Calculated properties

Crystal; System; Theory; Br-Hf distance at the transition state (a bond that the reaction forms) [Å]; H-F distance at the transition state (a bond that the reaction forms) [Å]; H-Br distance at the transition state (a bond that the reaction breaks) [Å]; F-Hf distance at the transition state (a bond that the reaction breaks) [Å]; Lower bound on the transition state's imaginary frequency [cm-1]
(100) HfF4; ligand transfer F* + HBr → Br* + HF, which hands Br to a top Hf atom (originally bonded to 6 F), 1.52 nm² surface cell; r²SCAN+rVV10; 2.79; 1.33; 1.58; 2.04; 364